r2SCAN+U shifted to the HSE06 gap run on FeSO4·2H2O in Pccn finished: threshold energy for direct absorption of 1 per micrometer = 5.59 eV, computed absorption onset energy minus bandgap = 1.32 eV, threshold energy for direct absorption of 10 per micrometer = 6.49 eV, direct absorption coefficient at 589 nm = 0.00 per μm, ideal solar cell efficiency η (thickness L = 0.5 μm, direct absorption) = 0.0 %
r2SCAN shifted to the HSE06 gap run on RbKCrO₄ in P2₁/m finished: threshold energy for direct absorption of 1 per micrometer = 4.63 eV, computed absorption onset energy minus bandgap = 0.03 eV, threshold energy for direct absorption of 10 per micrometer = 4.71 eV, direct absorption coefficient at 589 nm = 0.00 per μm, ideal solar cell efficiency η (thickness L = 0.5 μm, direct absorption) = 0.0 %
r2SCAN+rVV10 shifted to the HSE06 gap run on Rb₃Ca₂Br₆F in I4/mmm finished: threshold energy for direct absorption of 1 per micrometer = 5.57 eV, computed absorption onset energy minus bandgap = 0.16 eV, threshold energy for direct absorption of 10 per micrometer = 6.51 eV, direct absorption coefficient at 589 nm = 0.00 per μm, ideal solar cell efficiency η (thickness L = 0.5 μm, direct absorption) = 0.0 %
r2SCAN shifted to the HSE06 gap run on Lu4Zr3O12 in P-1 finished: threshold energy for direct absorption of 1 per micrometer = 5.94 eV, computed absorption onset energy minus bandgap = 0.04 eV, threshold energy for direct absorption of 10 per micrometer = 6.35 eV, direct absorption coefficient at 589 nm = 0.00 per μm, ideal solar cell efficiency η (thickness L = 0.5 μm, direct absorption) = 0.0 %
r2SCAN shifted to the HSE06 gap run on CsNa₂CuO₂ in Pnnm finished: threshold energy for direct absorption of 1 per micrometer = 3.78 eV, computed absorption onset energy minus bandgap = 0.47 eV, threshold energy for direct absorption of 10 per micrometer = 4.54 eV, direct absorption coefficient at 589 nm = 0.00 per μm, ideal solar cell efficiency η (thickness L = 0.5 μm, direct absorption) = 0.5 %
r2SCAN shifted to the HSE06 gap run on KBaOF in R3m finished: threshold energy for direct absorption of 1 per micrometer = 5.41 eV, computed absorption onset energy minus bandgap = 0.75 eV, threshold energy for direct absorption of 10 per micrometer = 5.86 eV, direct absorption coefficient at 589 nm = 0.00 per μm, ideal solar cell efficiency η (thickness L = 0.5 μm, direct absorption) = 0.0 %
r2SCAN shifted to the HSE06 gap run on KRhO₂ in R3̄m finished: threshold energy for direct absorption of 1 per micrometer = 3.56 eV, computed absorption onset energy minus bandgap = 0.29 eV, threshold energy for direct absorption of 10 per micrometer = 3.75 eV, direct absorption coefficient at 589 nm = 0.00 per μm, ideal solar cell efficiency η (thickness L = 0.5 μm, direct absorption) = 0.9 %
r2SCAN+U shifted to the HSE06 gap run on RbFeBP₂O₈(OH) in P2₁/c finished: threshold energy for direct absorption of 1 per micrometer = 4.23 eV, computed absorption onset energy minus bandgap = 0.04 eV, threshold energy for direct absorption of 10 per micrometer = 4.40 eV, direct absorption coefficient at 589 nm = 0.00 per μm, ideal solar cell efficiency η (thickness L = 0.5 μm, direct absorption) = 0.0 %
r2SCAN+rVV10 shifted to the HSE06 gap run on Ra(PF6)2 in P1 finished: threshold energy for direct absorption of 1 per micrometer = 10.54 eV, computed absorption onset energy minus bandgap = 0.74 eV, threshold energy for direct absorption of 10 per micrometer = 11.00 eV, direct absorption coefficient at 589 nm = 0.00 per μm, ideal solar cell efficiency η (thickness L = 0.5 μm, direct absorption) = 0.0 %
r2SCAN shifted to the HSE06 gap run on aluminum titanate in Cmc2₁ finished: threshold energy for direct absorption of 1 per micrometer = 5.11 eV, computed absorption onset energy minus bandgap = 0.08 eV, threshold energy for direct absorption of 10 per micrometer = 5.44 eV, direct absorption coefficient at 589 nm = 0.00 per μm, ideal solar cell efficiency η (thickness L = 0.5 μm, direct absorption) = 0.0 %
r2SCAN shifted to the HSE06 gap run on K₂ThTe₃O₁₂ in Pnma finished: threshold energy for direct absorption of 1 per micrometer = 4.02 eV, computed absorption onset energy minus bandgap = 0.36 eV, threshold energy for direct absorption of 10 per micrometer = 4.93 eV, direct absorption coefficient at 589 nm = 0.00 per μm, ideal solar cell efficiency η (thickness L = 0.5 μm, direct absorption) = 0.0 %
r2SCAN+U+rVV10 shifted to the HSE06 gap run on CsMn₂SbCl₈ in R32 finished: threshold energy for direct absorption of 1 per micrometer = 3.83 eV, computed absorption onset energy minus bandgap = 0.10 eV, threshold energy for direct absorption of 10 per micrometer = 3.83 eV, direct absorption coefficient at 589 nm = 0.00 per μm, ideal solar cell efficiency η (thickness L = 0.5 μm, direct absorption) = 0.2 %
r2SCAN+rVV10 shifted to the HSE06 gap run on C₁₅H₁₄O₄ in P1̄ finished: threshold energy for direct absorption of 1 per micrometer = 4.05 eV, computed absorption onset energy minus bandgap = 0.03 eV, threshold energy for direct absorption of 10 per micrometer = 4.05 eV, direct absorption coefficient at 589 nm = 0.00 per μm, ideal solar cell efficiency η (thickness L = 0.5 μm, direct absorption) = 0.0 %
r2SCAN shifted to the HSE06 gap run on PdAu2F8 in P21/c finished: threshold energy for direct absorption of 1 per micrometer = 3.39 eV, computed absorption onset energy minus bandgap = 0.04 eV, threshold energy for direct absorption of 10 per micrometer = 3.58 eV, direct absorption coefficient at 589 nm = 0.00 per μm, ideal solar cell efficiency η (thickness L = 0.5 μm, direct absorption) = 1.7 %
r2SCAN shifted to the HSE06 gap with spin–orbit coupling run on K3Tl(SeO3)2 in P-3 finished: threshold energy for direct absorption of 1 per micrometer = 4.09 eV, computed absorption onset energy minus bandgap = 0.21 eV, threshold energy for direct absorption of 10 per micrometer = 4.78 eV, direct absorption coefficient at 589 nm = 0.00 per μm, ideal solar cell efficiency η (thickness L = 0.5 μm, direct absorption) = 0.0 %
r2SCAN+U shifted to the HSE06 gap run on PaZrMoO₆ in P3̄1c finished: threshold energy for direct absorption of 1 per micrometer = 3.17 eV, computed absorption onset energy minus bandgap = 0.20 eV, threshold energy for direct absorption of 10 per micrometer = 3.67 eV, direct absorption coefficient at 589 nm = 0.00 per μm, ideal solar cell efficiency η (thickness L = 0.5 μm, direct absorption) = 3.2 %